Simulation summary

SnSi2CGe2 (space group Cm, No. 8) was studied in DFT-PBE, where its average volume per atom equals 19 Å³/atom.
Within DFT-PBEsol, TiCo6Ge6 (space group P6/mmm, No. 191) (+2% (11-20) biaxial strain) is found to have an average volume per atom of 13 Å³/atom.